Calculated properties

Q: What does r²SCAN give for Sb at the As position (SbAs) in In3P2As (#25) (1 in every 4 substituted)?
A: The substitution energy E_sub is 0.57 eV.

Task: estimate the r²SCAN result for Ag2Zn8Ga (100) (#12) (13.4 Å thick film).
Answer: surface energy γ 1.08 J/m2

Task: estimate the PBEsol+D3(BJ) result for a neutral Mg-site vacancy (VMg) in MgBe2N2 (#164) (simulation box of 45 atoms).
Answer: computed width of the largest electronic gap close to E_F 4.292 eV and computed gap between the highest occupied and lowest unoccupied levels 0.000 eV

Task: estimate the HSE06+D3(BJ) result for an isolated sheet of Hf2VTe6 (#12) (1 layer thick).
Answer: electron work function 5.41 eV

Task: estimate the PBEsol result for MnFeAl (101) (#129) (10.7 Å thick film).
Answer: magnetic moment per atom 0.81 μB per atom

Q: What does HSE06 give for the (100) surface of MoCr4 (I4/m) (12.9 Å film)?
A: The electron work function is 4.35 eV.

Task: estimate the r²SCAN result for Sr substituting for Rb in Rb2LiInF6 (Fm-3m) (1 in 8).
Answer: substitution energy E_sub -0.06 eV

Task: estimate the r2SCAN-L result for ScNi2Al2 (P4/nmm).
Answer: near-Fermi-level density of states (DOS, window half-width ≈ 0.2 eV) 0.639 states/eV per atom